Calculated properties

We ran PET-OMat-S (machine-learned potential) on neutral antisite Mn on the La sublattice (MnLa) in La$_{2}$MnRh$_{4}$Ge$_{3}$ (space group P-4m2) (30-atom host supercell, chemical potentials taken from the elemental phases) (remark: not the ground state) and found that its defect formation energy is 3.57 eV.
When the neutral Hf vacancy (VHf) (site 3 of 3) in ordered Hf$_{2.5}$Ti$_{0.5}$CN$_{2}$ (space group P-3m1) (36-atom host supercell, chemical potentials taken from the elemental phases) is calculated with HSE06 hybrid DFT (remark: doubtful: it includes the strain energy of another functional's geometry), the defect formation energy is 1.88 eV.
We ran SOGGA on the neutral Ga vacancy (VGa) (site 1 of 2) in MgPt$_{12}$Ga$_{3}$ (space group P4/mmm) (32-atom host supercell, chemical potentials taken from the elemental phases) (remark: doubtful: it includes the strain energy of another functional's geometry) and found that its defect formation energy is 3.33 eV.
When the neutral Y vacancy (VY) in Y$_{2}$Ni$_{4}$AuAs$_{3}$ (space group P-4m2) (30-atom host supercell, chemical potentials taken from the elemental phases) is calculated with r2SCAN meta-GGA, the defect formation energy is 4.22 eV.
When the neutral Ca vacancy (VCa) in CaZr$_{3}$N$_{4}$ (space group P6$_{3}$/mmc) (48-atom host supercell, chemical potentials taken from the elemental phases) is calculated with HSE06 hybrid DFT (remark: doubtful: it includes the strain energy of another functional's geometry), the defect formation energy is 2.06 eV.
When a neutral Al vacancy in Ti4AlSiN2 (space group P-6m2) (32-atom cell, from the pure elements) is calculated with SevenNet-l3i5 (machine-learned potential), the defect formation energy is 2.57 eV.
When neutral antisite Ti on the Ga sublattice (TiGa) in TiGaAl (space group I4$_{1}$/amd) (24-atom host supercell, chemical potentials taken from the elemental phases) is calculated with r²SCAN+D3(BJ), the defect formation energy is 0.46 eV.
We ran SevenNet-l3i5 (machine-learned potential) on a neutral Hf vacancy (site 1 of 2) in Hf3Ta2NbC6 (space group P-3m1) (36-atom cell, from the pure elements) and found that its defect formation energy is 6.33 eV.
When a neutral Mn-on-Ga antisite in Mn2FeGa (space group P4/mmm) (32-atom cell, from the pure elements) is calculated with r2SCAN meta-GGA (remark: doubtful: it relaxed to a cell whose proportions differ from the given one's by over 8%), the defect formation energy is 1.33 eV.
We ran r²SCAN+SOC on neutral antisite Sb on the As sublattice (SbAs) in PtSbAs (space group P2$_{1}$3) (48-atom host supercell, chemical potentials taken from the elemental phases) (remark: doubtful: it includes the strain energy of another functional's geometry) and found that its defect formation energy is 0.30 eV.
When neutral antisite Cr on the Hf sublattice (CrHf) in ordered Hf$_{0.5}$Ti$_{0.5}$Cr$_{2}$ (space group F-43m) (24-atom host supercell, chemical potentials taken from the elemental phases) is calculated with r²SCAN+rVV10, the defect formation energy is 1.62 eV.
When neutral antisite Hf on the Zr sublattice (HfZr) in Hf$_{2}$ZrAgN (space group P4/mmm) (30-atom host supercell, chemical potentials taken from the elemental phases) is calculated with r2SCAN meta-GGA, the defect formation energy is 0.11 eV.